DFT results

RhTeBr, nanosheet
functional: HISS
theoretical widest gap near the Fermi level: 1.774 eV
theoretical gap between filled and empty levels: 1.774 eV

PbN3Br (Pnma), (010) surface, 8.4 Å film
functional: DFT (PBEsol)
ionization energy: 6.1 eV